DFT results

gallium(II) sulfide in No. 187, positive charge carriers (holes)
functional: HSE06 with spin–orbit coupling
absolute Seebeck coefficient S(T = 300 K) at doping level N = 1e+21 cm⁻³: 29 uV/K

double perovskite Ba2LuSbO6, positive charge carriers (holes)
functional: HSE06 with spin–orbit coupling
absolute Seebeck coefficient S(T = 300 K) at doping level N = 1e+18 cm⁻³: 747 uV/K
absolute Seebeck coefficient S(T = 300 K) at doping level N = 1e+19 cm⁻³: 549 uV/K
absolute Seebeck coefficient S(T = 300 K) at doping level N = 1e+20 cm⁻³: 352 uV/K
absolute Seebeck coefficient S(T = 300 K) at doping level N = 1e+21 cm⁻³: 164 uV/K

YWC2 in No. 62, conduction electrons
functional: r2SCAN with spin–orbit coupling
remark: The undoped crystal's own electrons and holes change the coefficient by 10 μV/K or more up to 10²¹ per cm³ at 300 K, up to 10²¹ at 600 K and up to 10²¹ at 900 K, and the second set's often at heavier doping and lower temperature too. Those values, of which some even have their sign reversed, hang on the overlap, and on giving electrons and holes the same relaxation time. r2SCAN can close a real gap. HSE06 gives these bands no gap
absolute Seebeck coefficient S(T = 300 K) at doping level N = 1e+18 cm⁻³: -1 uV/K
absolute Seebeck coefficient S(T = 300 K) at doping level N = 1e+19 cm⁻³: -1 uV/K

La5O2NS4 in C2/m, holes
functional: HSE06 with spin–orbit coupling
absolute Seebeck coefficient S(T = 300 K) at doping level N = 1e+21 cm⁻³: 7 uV/K

BaBi2O5 in No. 63, positive charge carriers (holes)
functional: HSE06 with spin–orbit coupling
absolute Seebeck coefficient S(T = 300 K) at doping level N = 1e+18 cm⁻³: -6 uV/K

Ba2AlTe4 in P21/m, holes
functional: r2SCAN with spin–orbit coupling
remark: The undoped crystal's own electrons and holes change the coefficient by 10 μV/K or more up to 10²⁰ per cm³ at 300 K, up to 10²¹ at 600 K and up to 10²¹ at 900 K, and the second set's often at heavier doping and lower temperature too. Those values, of which some even have their sign reversed, hang on the overlap, and on giving electrons and holes the same relaxation time. r2SCAN can close a real gap. HSE06 gives these bands no gap
absolute Seebeck coefficient S(T = 300 K) at doping level N = 1e+21 cm⁻³: -2 uV/K

CaRhIn4 in No. 51, conduction electrons
functional: r2SCAN with spin–orbit coupling
remark: The undoped crystal's own electrons and holes change the coefficient by 10 μV/K or more up to 10²¹ per cm³ at 300 K, up to 10²¹ at 600 K and up to 10²¹ at 900 K, and the second set's often at heavier doping and lower temperature too. Those values, of which some even have their sign reversed, hang on the overlap, and on giving electrons and holes the same relaxation time. HSE06 gives these bands no gap
absolute Seebeck coefficient S(T = 300 K) at doping level N = 1e+18 cm⁻³: 1 uV/K
absolute Seebeck coefficient S(T = 300 K) at doping level N = 1e+19 cm⁻³: 1 uV/K
absolute Seebeck coefficient S(T = 300 K) at doping level N = 1e+20 cm⁻³: 2 uV/K

Ba2YAuO6 in Fm-3m, holes
functional: HSE06 with spin–orbit coupling
absolute Seebeck coefficient S(T = 300 K) at doping level N = 1e+18 cm⁻³: 731 uV/K
absolute Seebeck coefficient S(T = 300 K) at doping level N = 1e+19 cm⁻³: 533 uV/K
absolute Seebeck coefficient S(T = 300 K) at doping level N = 1e+20 cm⁻³: 336 uV/K
absolute Seebeck coefficient S(T = 300 K) at doping level N = 1e+21 cm⁻³: 153 uV/K